## Hf₇TiC₈ (No. 12), Sc substitutional on Hf (site 4 of 4), with 7.14% scandium
GGA-PBEsol results
density of states within about 0.4 eV of the Fermi level: 0.168 states/eV per atom

## CdHg3Se3Te (R3m), neutral Te-on-Cd antisite, 32-atom cell
LDA results
remark: doubtful
net spin moment of the cell: 0.236 μB
largest spin moment on one atom: 0.111 μB

## Ti₄NiZn (No. 123), (1 1 0) facet, 6.3 Å thick layer
LDA results
remark: doubtful: it includes the strain energy of another functional's geometry
surface energy: 2.5 J/m2

## Ga₂SiSe (No. 122)
r²SCAN results
bulk modulus: 64 GPa